Simulation summary

With DFT-r2SCAN, we obtain for AuGa₄Pt₃Sr₂ in P-4m2 (+1% biaxial strain in the (001) plane) a relative change in the (001) interplanar spacing of -1.518 %.
With DFT-HSE06, we obtain for Br₆K₂LiSc in I4/m (+1.5% biaxial strain in the (001) plane) a relative change in the (001) interplanar spacing of -1.556 %.
With DFT-r2SCAN, we obtain for tetragonal bilayer strontium ruthenate (-1.6% biaxial strain in the (001) plane) a relative change in the (001) interplanar spacing of 1.060 %.
Calculations on Cu₄Pd in P4₂/m (-2.4% biaxial strain in the (001) plane) with DFT-r2SCAN yield a relative change in the (001) interplanar spacing of 3.622 %.
Calculations on γ-zirconium monohydride (+0.8% biaxial strain in the (001) plane) with DFT-r2SCAN yield a relative change in the (001) interplanar spacing of -0.709 %.
Calculations on Ag₄InSc₅ in P4/mmm (+2.25% biaxial strain in the (001) plane) with DFT-r2SCAN yield a relative change in the (001) interplanar spacing of -2.756 %.
With DFT-PBEsol, we obtain for CoPt2 in I4/mmm (+2% biaxial strain in the (001) plane) a relative change in the (001) interplanar spacing of -2.244 %.
With DFT-HSE06, we obtain for scheelite-type LuVO4 in I41/a (+0.8% biaxial strain in the (001) plane) a relative change in the (001) interplanar spacing of -0.714 %.
Calculations on LaOSe₂Te in P4/nmm (+0.75% biaxial strain in the (001) plane) with DFT-r2SCAN yield a relative change in the (001) interplanar spacing of -0.470 %.
Calculations on tetragonal scheelite BVO (+0.8% biaxial strain in the (001) plane) with DFT-HSE06 yield a relative change in the (001) interplanar spacing of -0.857 %.
With DFT-PBEsol, we obtain for KOS₂V₂ in P4/mmm (+1.6% biaxial strain in the (001) plane) a relative change in the (001) interplanar spacing of -0.867 %.
With DFT-r2SCAN, we obtain for Al₃In₂N₇Sc₂ in I4/mmm (+0.75% biaxial strain in the (001) plane) a relative change in the (001) interplanar spacing of -0.589 %.